| compound | space group | theory | result |
|---|---|---|---|
| cesium iridium selenide CsIrSe₂ | R-3m | DD-RSH-CAM | calculated band gap 2.1 eV |
| BaNiSO | Cmcm | hybrid DFT (HSE06) | volume 19 Å³/atom |